Calculated properties

Q: What does PBE0-D3(BJ)/SMD//B3LYP-D4 with no outer waters give for the aqueous conversion of [TaO(C2H4NO2)(OH)2(H2O)] (distorted octahedral, singlet, ligand bound by 1 amine N and 1 carboxyl O) to [Ta(C2H5NO2)(OH)5] (octahedral, singlet, ligand bound by 1 carboxyl O, protonated at amine N) (balanced by liquid water; ligand, in any protonation state: glycinate) (remark: not checked against measurements)?
A: The standard-state Gibbs free energy change (25 °C) is 12.9 kJ mol⁻¹.